[LAK on r²SCAN geometries] amorphous In-Zn mixed oxide with a molar In-to-Zn ratio of 5:1, metal with the most spin at an O vacancy holding one H (charge 0; with one electron trapped on metals) (remark: not checked against measurements; a learned potential made the glass; the isotropic part lacks core polarization; such forms are almost never the stable ones; most sites may ionize in a larger cell; some sites ionize in HSE06; some sites have a separate and much higher structure than the next lower charge's): mean ¹¹⁵In Fermi-contact coupling over 7 sites that are In = 2939 MHz, Fermi-contact term of the ¹¹⁵In hyperfine interaction (lowest value among 7 sites where that atom is In) = 1184 MHz, ¹¹⁵In isotropic hyperfine constant A_iso (highest of the 7 sites at which that atom is In) = 4354 MHz, 1σ spread of ¹¹⁵In A_iso over 7 sites where that metal is In = 1192 MHz
[HSE06 on r²SCAN geometries] amorphous In-Ga oxide (In:Ga = 3:1), In atom (neighbours O at 2.11, 2.14, 2.16 and 2.21 Å; nearest metal In at 2.90 Å; 2.14 Å from the defect) with the most spin in its sphere at an O vacancy with one H 3.4 Å away (charge 0; as H on metal; the missing O was bonded to 2 In and 1 Ga; the metals nearest to the vacant site are In at 2.0 Å, In at 2.1 Å, In at 3.4 Å, In at 3.5 Å and In at 3.7 Å) (remark: not checked against measurements; a learned potential made the glass; this method's Ga and In couplings were 30 to 70% too small in two measured radicals; the isotropic part lacks core polarization; this form is never the stable one in HSE06): ¹¹⁵In Fermi contact hyperfine coupling = 2695 MHz, weakest principal hyperfine coupling to the indium-115 nucleus = 2620 MHz, ¹¹⁵In hyperfine coupling tensor principal component (intermediate in magnitude) = 2623 MHz, ¹¹⁵In HFCC (largest-magnitude principal component) = 2840 MHz
[DFT (r2SCAN)] amorphous multicomponent oxide with In, Ga and Zn cations in a mole ratio of 4:1:1, In atom (neighbours O at 2.11, 2.12, 2.14, 2.19, 2.24 and 2.38 Å; nearest metal In at 3.13 Å; 4.39 Å from the defect) at an O vacancy with one H 2.0 Å away (charge 0; as H on metal; the missing O was bonded to 3 In and 1 Zn; the metals nearest to the vacant site are In at 1.9 Å, Ga at 1.9 Å, In at 2.5 Å, In at 3.0 Å and Zn at 3.0 Å) (remark: not checked against measurements; a learned potential made the glass; the structure isn't a minimum in HSE06; it may ionize in a larger cell; this method's Ga and In couplings were 30 to 70% too small in two measured radicals; the isotropic part lacks core polarization; this form is never the stable one in HSE06): ¹¹⁵In Fermi contact hyperfine coupling = 37.8 MHz, weakest principal hyperfine coupling to the indium-115 nucleus = 37.1 MHz, ¹¹⁵In hyperfine coupling tensor principal component (intermediate in magnitude) = 37.4 MHz, ¹¹⁵In HFCC (largest-magnitude principal component) = 39.0 MHz
[LAK on r²SCAN geometries] amorphous multicomponent oxide with In, Ga and Zn cations in a mole ratio of 3:2:1, In atom (neighbours O at 2.07, 2.12, 2.15 and 2.20 Å; nearest metal Ga at 2.94 Å; 1.98 Å from the defect) with the most spin in its sphere at an O vacancy with one H 2.8 Å away (charge 0; as H on metal; the missing O was bonded to 1 In, 1 Ga and 2 Zn; the metals nearest to the vacant site are Ga at 2.0 Å, In at 2.0 Å, Zn at 2.2 Å, Zn at 2.5 Å and In at 3.6 Å) (remark: not checked against measurements; a learned potential made the glass; it may ionize in a larger cell; the isotropic part lacks core polarization; this form is never the stable one in HSE06): ¹¹⁵In Fermi contact hyperfine coupling = 2007 MHz, weakest principal hyperfine coupling to the indium-115 nucleus = 1946 MHz, ¹¹⁵In hyperfine coupling tensor principal component (intermediate in magnitude) = 1951 MHz, ¹¹⁵In HFCC (largest-magnitude principal component) = 2125 MHz
[LAK on r²SCAN geometries] amorphous In-Ga mixed oxide with a molar In-to-Ga ratio of 1:1, In atom (neighbours O at 2.16, 2.20, 2.21, 2.21, 2.24 and 2.34 Å; nearest metal Ga at 3.05 Å; 6.21 Å from the defect) at an O vacancy holding one H (charge 0; as H on metal; the missing O was bonded to 1 In and 2 Ga; nearest metals In at 2.1 Å, Ga at 2.1 Å, Ga at 2.2 Å, Ga at 3.1 Å and In at 3.4 Å) (remark: not checked against measurements; a learned potential made the glass; the isotropic part lacks core polarization; this form is never the stable one in HSE06): ¹¹⁵In Fermi contact hyperfine coupling = 103 MHz, weakest principal hyperfine coupling to the indium-115 nucleus = 100 MHz, ¹¹⁵In hyperfine coupling tensor principal component (intermediate in magnitude) = 100 MHz, ¹¹⁵In HFCC (largest-magnitude principal component) = 107 MHz
[HSE06 on r²SCAN geometries] amorphous multicomponent oxide with In, Ga and Zn cations in a mole ratio of 2:3:1, In atom (neighbours O at 2.08, 2.11, 2.13, 2.25, 2.31 and 2.35 Å; nearest metal Ga at 3.00 Å; 6.2 Å from the defect) at an O vacancy holding one H (charge 0; as H on metal; the missing O was bonded to 1 In, 2 Ga and 1 Zn; nearest metals Ga at 1.8 Å, Ga at 2.2 Å, In at 2.4 Å, Zn at 2.9 Å and Ga at 3.6 Å) (remark: not checked against measurements; a learned potential made the glass; it may ionize in a larger cell; this method's Ga and In couplings were 30 to 70% too small in two measured radicals; the isotropic part lacks core polarization; this form is never the stable one in HSE06): ¹¹⁵In Fermi contact hyperfine coupling = 101 MHz, weakest principal hyperfine coupling to the indium-115 nucleus = 100 MHz, ¹¹⁵In hyperfine coupling tensor principal component (intermediate in magnitude) = 100 MHz, ¹¹⁵In HFCC (largest-magnitude principal component) = 103 MHz
[HSE06 on r²SCAN geometries] amorphous multicomponent oxide with In, Ga and Zn cations in a mole ratio of 3:1:1, In atom (neighbours O at 2.08, 2.13, 2.19 and 2.20 Å; nearest metal Ga at 3.05 Å; 1.87 Å from the defect) with the most spin in its sphere at an O vacancy holding one H (charge 0; as H on metal; the missing O was bonded to 2 In and 1 Zn; nearest metals In at 1.9 Å, Zn at 2.0 Å, In at 2.5 Å, Ga at 3.3 Å and In at 3.5 Å) (remark: not checked against measurements; a learned potential made the glass; it may ionize in a larger cell; this method's Ga and In couplings were 30 to 70% too small in two measured radicals; the isotropic part lacks core polarization; this form is never the stable one in HSE06): ¹¹⁵In Fermi contact hyperfine coupling = 3869 MHz, weakest principal hyperfine coupling to the indium-115 nucleus = 3766 MHz, ¹¹⁵In hyperfine coupling tensor principal component (intermediate in magnitude) = 3767 MHz, ¹¹⁵In HFCC (largest-magnitude principal component) = 4074 MHz
[HSE06 on r²SCAN geometries] amorphous In-Ga mixed oxide with a molar In-to-Ga ratio of 1:5, In atom (neighbours O at 2.05, 2.06, 2.08, 2.12 and 2.57 Å; nearest metal In at 3.04 Å; 2.8 Å from the defect) at an O vacancy with one H 2.8 Å away (charge 0; as H on metal; the missing O was bonded to 1 In and 2 Ga; the metals nearest to the vacant site are Ga at 2.1 Å, In at 2.2 Å, Ga at 2.6 Å, In at 2.8 Å and Ga at 3.2 Å) (remark: not checked against measurements; a learned potential made the glass; this method's Ga and In couplings were 30 to 70% too small in two measured radicals; the isotropic part lacks core polarization; this form is never the stable one in HSE06): ¹¹⁵In Fermi contact hyperfine coupling = 626 MHz, weakest principal hyperfine coupling to the indium-115 nucleus = 601 MHz, ¹¹⁵In hyperfine coupling tensor principal component (intermediate in magnitude) = 606 MHz, ¹¹⁵In HFCC (largest-magnitude principal component) = 672 MHz
[HSE06 on r²SCAN geometries] amorphous InGaZnO4 (a-InGaZnO4), In atom (neighbours O at 2.10, 2.11, 2.14, 2.19, 2.24 and 2.34 Å; nearest metal Ga at 2.94 Å; 8.13 Å from the defect) at an O vacancy holding one H (charge 0; as H on metal; the missing O was bonded to 2 Ga and 2 Zn; nearest metals Zn at 1.7 Å, Zn at 2.0 Å, Ga at 2.2 Å, Ga at 2.4 Å and Zn at 3.4 Å) (remark: not checked against measurements; a learned potential made the glass; this method's Ga and In couplings were 30 to 70% too small in two measured radicals; the isotropic part lacks core polarization; this form is never the stable one in HSE06): ¹¹⁵In Fermi contact hyperfine coupling = 56.2 MHz, weakest principal hyperfine coupling to the indium-115 nucleus = 53.9 MHz, ¹¹⁵In hyperfine coupling tensor principal component (intermediate in magnitude) = 54.0 MHz, ¹¹⁵In HFCC (largest-magnitude principal component) = 60.6 MHz
[LAK on r²SCAN geometries] amorphous In-Ga mixed oxide with a molar In-to-Ga ratio of 1:2, In atom (neighbours O at 2.05, 2.11, 2.13, 2.25 and 2.26 Å; nearest metal Ga at 3.01 Å; 5.11 Å from the defect) at an O vacancy with one H 3.7 Å away (charge 0; as H on metal; the missing O was bonded to 3 Ga; the metals nearest to the vacant site are Ga at 1.8 Å, Ga at 1.9 Å, In at 2.7 Å, Ga at 2.9 Å and Ga at 3.8 Å) (remark: not checked against measurements; a learned potential made the glass; the isotropic part lacks core polarization; this form is never the stable one in HSE06): ¹¹⁵In Fermi contact hyperfine coupling = 62.3 MHz, weakest principal hyperfine coupling to the indium-115 nucleus = 60.9 MHz, ¹¹⁵In hyperfine coupling tensor principal component (intermediate in magnitude) = 61.2 MHz, ¹¹⁵In HFCC (largest-magnitude principal component) = 64.8 MHz
[LAK on r²SCAN geometries] amorphous multicomponent oxide with In, Ga and Zn cations in a mole ratio of 5:1:6, In atom (neighbours O at 2.00, 2.06, 2.08 and 2.09 Å; nearest metal Zn at 3.03 Å; 2.82 Å from the defect) at an O vacancy with one H 3.5 Å away (charge 0; as H on metal; the missing O was bonded to 3 In; the metals nearest to the vacant site are In at 2.0 Å, In at 2.3 Å, In at 2.5 Å, In at 2.8 Å and Zn at 3.4 Å) (remark: not checked against measurements; a learned potential made the glass; it may ionize in a larger cell; the isotropic part lacks core polarization; this form is never the stable one in HSE06): ¹¹⁵In Fermi contact hyperfine coupling = 25.0 MHz, weakest principal hyperfine coupling to the indium-115 nucleus = 21.2 MHz, ¹¹⁵In hyperfine coupling tensor principal component (intermediate in magnitude) = 22.5 MHz, ¹¹⁵In HFCC (largest-magnitude principal component) = 31.4 MHz
[LAK on r²SCAN geometries] amorphous multicomponent oxide with In, Ga and Zn cations in a mole ratio of 1:3:2, In atom (neighbours O at 2.09, 2.09, 2.15, 2.20 and 2.24 Å; nearest metal In at 3.26 Å; 4.94 Å from the defect) at an O vacancy holding one H (charge 0; as H on metal; the missing O was bonded to 1 In and 2 Ga; nearest metals Ga at 1.8 Å, Ga at 2.0 Å, In at 2.4 Å, Zn at 3.3 Å and In at 3.6 Å) (remark: not checked against measurements; a learned potential made the glass; the isotropic part lacks core polarization; this form is never the stable one in HSE06): ¹¹⁵In Fermi contact hyperfine coupling = 103 MHz, weakest principal hyperfine coupling to the indium-115 nucleus = 100 MHz, ¹¹⁵In hyperfine coupling tensor principal component (intermediate in magnitude) = 101 MHz, ¹¹⁵In HFCC (largest-magnitude principal component) = 106 MHz